We ran PBEsol on tetragonal Sn5NiU (No. 123) and found that its magnetization M is 0.3 μB per atom. When trigonal PbSr5Se6 (No. 162) is calculated with GAM, the formation enthalpy is -1.4 eV per atom. When tetragonal Al5Ti4Rh (No. 123) is calculated with PET-MAD-S 1.6 (machine-learned potential), the formation enthalpy is -0.6 eV per atom. We ran r²SCAN+SOC on Sr2Ni6Sn (C2/m) (+1% uniaxial strain along [100], other dimensions held) and found that its density of states within about 0.2 eV of the Fermi energy is 0.880 states/eV per atom. When trigonal RhTeBr (No. 156) is calculated with r²SCAN+rVV10, the mean atomic volume is 25 Å3/atom. We ran BEEF-vdW on orthorhombic ordered Hg0.75Zn0.25S (No. 38) (Imm2 order) (remark: doubtful: it includes the strain energy of another functional's geometry) and found that its total energy with respect to the P-43m-ordered phase is 11.75 meV per atom. We ran HSE06+BSE on monoclinic Tl2H4AsPO8 (No. 5) and found that its exciton binding energy (lowest direct state) is 1.464 eV, its lowest dipole-allowed exciton energy is 4.228 eV and its RI at 589 nm (incl. excitons) is 1.936. We ran HSE06 on tetragonal ordered Mg0.25Cd0.25Zn0.25Hg0.25S (No. 82) and found that its lattice parameter a is 5.732 Å, its cell parameter along the c axis is 11.38 Å, its ρ_calc is 4.715 g cm⁻³ and its nearest-neighbor distance averaged over all atoms is 2.418 Å. When orthorhombic TiHf2SiO8 (No. 35) (-3% biaxial strain in the (001) plane) is calculated with PBEsol, the lowest optical phonon frequency at Γ (imaginary shown as negative) is -94.26 cm-1, the mean clamped-ion dielectric constant is 5.278 and the directionally averaged long-wavelength refractive index is 2.297. When monoclinic Pd8PtCo2 (No. 12) is calculated with r2SCAN, the ρ_calc is 12.13 g cm⁻³, the nearest-neighbor distance averaged over all atoms is 2.663 Å, the lattice parameter a is 13.96 Å, the unit-cell edge length b is 3.876 Å, the cell parameter along the c axis is 6.103 Å and the conventional unit cell angle β is 105.2 deg. When InB3Al4N8 (R3m) is calculated with PBEsol, the mean atomic volume is 9 Å3/atom. We ran r2SCAN on monoclinic ordered YAgSe0.75S0.25Te (No. 6) (+1.8% shear strain between [001] and [010]) (remark: doubtful) and found that its electron band mass is 0.57 m_0. We ran r²SCAN+SOC on tetragonal SnCu4Mg3 (No. 139) (on the lattice of Mg3Cu4Al) and found that its density of states within about 0.2 eV of the Fermi energy is 0.234 states/eV per atom. When trigonal Zn2BeSe2Te (No. 156) (+0.75% biaxial strain in the (10-10) plane) is calculated with r2SCAN, the mean atomic volume is 23 Å3/atom. When monoclinic C14H8Se2 (No. 14) (on the lattice of C14H8S2) is calculated with mBEEF, the electron band mass is 2.03 m_0. When triclinic As4SeO7 (No. 2) is calculated with r²SCAN+D3(BJ) (remark: doubtful: it includes the strain energy of another functional's geometry), the formation enthalpy is -1.1 eV per atom. When MnTe (I4/m) is calculated with HSE06, the largest single-site spin moment (m_max) is 4.571 μ_B. As measured, MnTe (NiAs type, P63/mmc) has an ordered moment of 5 μB (for Mn). When tetragonal Zn4Cu3Ag (No. 123) is calculated with PET-OMat-S (machine-learned potential), the compression modulus is 104 GPa. When trigonal Zn2Cu2Sr3Sb4 (No. 164) is calculated with MACE-MPA-0 (machine-learned potential), the c44 is 18.56 GPa and the Poisson's ratio (Hill) is 0.277. When triclinic C12H10Cl2HgN2O4 (No. 2) (at 1 GPa) is calculated with r²SCAN+D3(BJ) (remark: doubtful), the hole effective mass mh* harmonically averaged over directions is 1.844 m_0. When cubic Mn4NbTi (No. 216) is calculated with MACE-MPA-0 (machine-learned potential), the compression modulus is 169 GPa. We ran r2SCAN on Ba2CdN2 (I4/mmm) (+1% uniaxial strain along [110], other dimensions held) (remark: doubtful) and found that its electron band mass is 0.72 m_0. We ran PBEsol+DMFT on hexagonal NiLaGe (No. 194) and found that its largest local d moment surviving at long times in the paramagnet is 0.099 μ_B, its maximum short-time (τ = 0) d-shell moment is 1.013 μ_B and its quasi-particle mass in units of the bare band mass is 1.223. When tetragonal AlTaTi2 (No. 123) is calculated with HSE06, the calculated E_gap is 0.0 eV. When hexagonal Ni2B (No. 194) is calculated with PBEsol, the formation enthalpy is -0.1 eV per atom. Measurements on Ni2B (tetragonal, I4/mcm) find a formation enthalpy of -63.8 kJ/mol (298 K). We ran PET-OMat-S (machine-learned potential) on cubic SnFe2Zr (No. 225) (on the lattice of ZrRu2Sn) and found that its G_Hill is 61.52 GPa, its Young's modulus (Voigt–Reuss–Hill average) is 152.2 GPa, its c11 is 177.2 GPa, its c12 is 55.92 GPa, its c44 is 62.09 GPa and its Poisson's ratio (Hill) is 0.237. When infinite-layer NiLaO2 is calculated with r2SCAN, the density of states within about 0.2 eV of the Fermi energy is 0.119 states/eV per atom and the electron spin polarization in an energy window around EF is 62.41 %. When rhombohedral CdLaPS (No. 166) (+5.4% shear strain between [0001] and [1-100]) is calculated with HSE12, the calculated min. direct gap is 1.674 eV. We ran SevenNet-0 (machine-learned potential) on cubic Mn3Se4 (No. 227) (remark: not the ground state) and found that its mean atomic volume is 22 Å3/atom. When orthorhombic W2VSi6 (No. 71) (at 8 GPa) is calculated with rev-vdW-DF2, the mean atomic volume is 13 Å3/atom. We ran r2SCAN on orthorhombic AuY (No. 63) and found that its compression modulus is 89 GPa. We ran HSE06 on trigonal WHf2S5Te (No. 156) (remark: doubtful: it includes the strain energy of another functional's geometry) and found that its formation enthalpy is -1.1 eV per atom.